Calculated properties

crystal  symmetry  case  theory  result
TiSe  Pnma  (001) surface, 12.3 Å film  DFT (PBEsol)  nearest-neighbor distance averaged over all atoms 2.503 angstrom; height difference between the highest and lowest nuclei in the film 11.25 angstrom; shortest interatomic distance d_min 2.441 angstrom
beta-tin nitride(0001) slab  #176  thickness t = 3.5 Å  DFT (PBE)  nearest-neighbor distance averaged over all atoms 2.031 angstrom; height difference between the highest and lowest nuclei in the film 3.030 angstrom; shortest interatomic distance d_min 2.017 angstrom
Nb₂CN(112̄0) slab  #166  thickness t = 7.8 Å  DFT (PBEsol)  nearest-neighbor distance averaged over all atoms 2.098 angstrom; height difference between the highest and lowest nuclei in the film 6.346 angstrom; shortest interatomic distance d_min 2.072 angstrom
Zn2SSe  P63mc  (10-10) surface, 10.3 Å film  DFT (PBE)  nearest-neighbor distance averaged over all atoms 2.333 angstrom; height difference between the highest and lowest nuclei in the film 9.825 angstrom; shortest interatomic distance d_min 2.274 angstrom
ordered ScTa₀.₅Nb₀.₅O₄(001) slab  #71  thickness t = 3.4 Å  r2SCAN meta-GGA  nearest-neighbor distance averaged over all atoms 2.011 angstrom; height difference between the highest and lowest nuclei in the film 2.486 angstrom; shortest interatomic distance d_min 1.996 angstrom
SnSi3C4  P3m1  (11-20) surface, 4.8 Å film  DFT (PBEsol)  nearest-neighbor distance averaged over all atoms 1.853 angstrom; height difference between the highest and lowest nuclei in the film 3.792 angstrom; shortest interatomic distance d_min 1.765 angstrom
theta-Al₂Cu(101) slab  -  thickness t = 3.7 Å  DFT (PBEsol)  nearest-neighbor distance averaged over all atoms 2.467 angstrom; height difference between the highest and lowest nuclei in the film 2.327 angstrom; shortest interatomic distance d_min 2.447 angstrom
rubidium palladium selenide (Rb₂Pd₃Se₄)  #70  (010) slab, thickness t = 11.1 Å  DFT (PBEsol)  nearest-neighbor distance averaged over all atoms 2.645 angstrom; height difference between the highest and lowest nuclei in the film 9.204 angstrom; shortest interatomic distance d_min 2.377 angstrom
ordered Ga₀.₅Al₀.₅As₀.₅Sb₀.₅(112̄0) slab  #160  thickness t = 6.4 Å  DFT (PBE)  nearest-neighbor distance averaged over all atoms 2.532 angstrom; height difference between the highest and lowest nuclei in the film 4.958 angstrom; shortest interatomic distance d_min 2.452 angstrom
ordered Mg₀.₈Cd₀.₂O(010) slab  #71  thickness t = 8.8 Å  DFT (PBE)  nearest-neighbor distance averaged over all atoms 2.143 angstrom; height difference between the highest and lowest nuclei in the film 6.992 angstrom; shortest interatomic distance d_min 2.084 angstrom
Ga₂AlAs₂Sb(112̄0) slab  #156  thickness t = 10.3 Å  r2SCAN meta-GGA  nearest-neighbor distance averaged over all atoms 2.473 angstrom; height difference between the highest and lowest nuclei in the film 9.214 angstrom; shortest interatomic distance d_min 2.414 angstrom
iridium cobalt nickel silicide (IrCoNiSi₆)  #107  (100) slab, thickness t = 5.8 Å  DFT (PBE)  nearest-neighbor distance averaged over all atoms 2.315 angstrom; height difference between the highest and lowest nuclei in the film 3.995 angstrom; shortest interatomic distance d_min 2.267 angstrom
GaSe  P-6m2  sheet, 2 layers  PBE+D3(BJ)  nearest-neighbor distance averaged over all atoms 2.461 angstrom; vertical distance between the top and bottom atoms 12.76 angstrom; average interlayer spacing 7.947 angstrom
nickeline (NiAs)  P63/mmc  (10-10) surface, 12.7 Å film  DFT (PBE)  nearest-neighbor distance averaged over all atoms 2.410 angstrom; height difference between the highest and lowest nuclei in the film 11.30 angstrom; shortest interatomic distance d_min 2.382 angstrom
Ga3PAs2  Imm2  (100) surface, 7.9 Å film  DFT (PBEsol)  nearest-neighbor distance averaged over all atoms 2.369 angstrom; height difference between the highest and lowest nuclei in the film 6.502 angstrom; shortest interatomic distance d_min 2.324 angstrom
TiP-type zirconium monoarsenide(112̄0) slab  -  thickness t = 7.6 Å  DFT (PBEsol)  nearest-neighbor distance averaged over all atoms 2.612 angstrom; height difference between the highest and lowest nuclei in the film 6.236 angstrom; shortest interatomic distance d_min 2.560 angstrom